Crystal, System, Theory, Remark, "log10 θ_mol,eq (fractional, non-reactive) at 250 °C"
amorphous SiO2 with 4.1 OH per nm², "Mo(CO)6 adsorbed on a full inhibitor layer of CF3COOH (bound by CF3COOH + OH* → C2O2F3* + H2O; 3.4 per nm²), less one molecule per cell,, 1.45 nm² cell, gas at 10 Pa", transition-state theory on r2SCAN+rVV10, not checked against measurements; one patch of a glass that a learned potential made; the slab has a lower form; with estimated vibrations, -6.8